First-principles data

Crystal & Space group & Functional & Remark & Enthalpy of formation [eV per atom] \\
\hline
CN$_{3}$TaZr$_{3}$ & Amm2, #38 & r2SCAN+SOC & - & -1.5 \\
HfS$_{2}$Se$_{4}$Sn$_{2}$ & P3m1, #156 & rSCAN & doubtful: it includes the strain energy of another functional's geometry & -0.8 \\
strontium magnesium oxide Sr$_{3}$MgO & Pm-3m, #221 & r²SCAN & - & -1.2 \\
FMgO$_{4}$PSr & C2/c, #15 & LDA & doubtful: it includes the strain energy of another functional's geometry & -3.3 \\